DFT results

According to optPBE-vdW, Ir$_{7}$Ag (space group P4/mmm) ((110)-plane biaxial strain: -1.5%) (remark: without LO-TO splitting) has an ω$_{max}$(Γ) of 205 1/cm.
At the PET-OMAD-S (machine-learned potential) level, TaRuN2 (space group P321) (remark: without LO-TO splitting) shows an ω$_{max}$(Γ) of 702 1/cm.
At the DFT (PBEsol) level, Al$_{4}$P$_{3}$As (space group Amm2) shows a mean atomic volume of 21 Å^3/atom.
At the DFT-LDA level, NbCo4Al5 (space group P4/mmm) shows a mean atomic volume of 12 Å^3/atom.
At the r2SCAN+rVV10 level, NiC$_{2}$N$_{2}$SeS (space group Cm) shows a total magnetic moment per atom of 0.3 μ_B/atom.
According to GAM, YLaSb (space group P4/nmm) has a mean atomic volume of 32 Å^3/atom.
According to DFT (PBEsol), Al$_{2}$Ru (space group Fddd) ((100)-plane biaxial strain: +0.5%) (remark: without LO-TO splitting) has an ω$_{max}$(Γ) of 465 1/cm.
At the PET-OMAD-S (machine-learned potential) level, Ga$_{2}$InZnSr (space group Imm2) shows a lowest ω$_{opt}$(Γ) (< 0 if imaginary) of 61.76 1/cm.